cubic perovskite BaNpO₃ was studied in PBEsol+U, where its volume equals 17.2 Å³/atom.
Within DFT-PBEsol, monoclinic Hg₅S₂Se₂Te in C2/m is found to have a volume of 22.8 Å³/atom.
monoclinic TiSnS₂Se₂ in C2/m (+1.6% biaxial strain parallel to (100)) was studied in rVV10, where its volume equals 23.7 Å³/atom.
Within N12, Ir2Ni in P-3m1 (+0.75% biaxial strain in the (11-20) plane) is found to have a volume of 13.2 Å³/atom.